Within HSE06+D3(BJ), AlIn$_5$N$_5$As (P-6m2) is found to have a computed band gap of 0.00 eV.
the Ba-Ag-Ga compound BaAgGa$_3$ (I4mm) was studied in PET-OMat-S (machine-learned potential), where its volume equals 23.9 Å³ per atom.
Within LAK, the Y-Ti-V-Ir compound YTiVIr$_2$ (I-4m2) (cell parameters taken from YTiNbIr$_2$) is found to have a density of states within about 0.2 eV of the Fermi level of 0.694 states/eV per atom.
AgBiS (P1) (at 2 GPa) was studied in PBEsol, where its longest distance from Ag to its first shell of neighbours equals 2.592 Å and its change in volume equals -4.217 %.